Calculated properties

1. hafnium zirconium oxide (HfZr3O8) [P-4m2], uniaxially strained by -1.6% along [001]: DFT (PBE) cell length a 3.615 Å, unit-cell parameter c 10.34 Å, density 7.125 g/cm3, avg. NN distance rNN 2.080 Å, shortest Hf–X distance (X in the first shell) 2.081 Å, distance from hafnium to the furthest atom in its first coordination sphere 2.081 Å
2. CdHgSTe [P3m1], +2% biaxial strain in the (0001) plane, other dimensions held: DFT (PBEsol) avg. NN distance rNN 2.635 Å, shortest Te–X distance (X in the first shell) 2.793 Å, distance from tellurium to the furthest atom in its first coordination sphere 2.832 Å
3. NaBiO2 [C2/c], -0.75% uniaxial strain along [001]: HSE06@PBE computed min. direct gap 1.999 eV
4. Co-Fe compound Co3Fe [Pm-3m]: r2SCAN meta-GGA volume per atom 11.0 Å^3/atom
5. lead iron iodide (Pb2FeI6) [Fm-3m]: PET-MAD-S 1.6 (machine-learned potential) volume per atom 34.0 Å^3/atom
6. tungsten molybdenum sulfide (WMoS4) [P-6m2]: PBE+D3(BJ) volume per atom 17.4 Å^3/atom
7. molybdenum tin silicide (MoSnSi) [P3_212], -3% biaxial strain parallel to (0001), zero out-of-plane strain: MACE-MPA-0 (machine-learned potential) E_strain 44.13 meV per atom, average of the two in-plane principal stresses (tension taken as positive) -16.48 GPa
8. B1 YSe, pressure: 1 GPa: vdW-DF-cx electronic DOS in a window of about ±0.2 eV centered on the Fermi energy 0.486 states/eV per atom, average electron speed at the Fermi level 8.692 10⁵ m/s
9. strontium iron tin oxide (SrFe2SnO6) [P4/mmm], pressure: 8 GPa: r2SCAN meta-GGA total magnetic moment per atom 0.65 Bohr magnetons per atom
10. MgZnSSe [P3m1], fixed CdZnSSe cell: optB88-vdW computed electronic band gap 1.38 eV
11. wurtzite SiGe, (0001) biaxial strain, ε = -2.4%: Tersoff (force field) volume per atom 20.5 Å^3/atom
12. mercury cadmium selenide (HgCdSe2) [P3m1], pressure: 3 GPa: PBEsol+D3(BJ) (remark: without LO-TO splitting) ω_max(Γ) 208 1/cm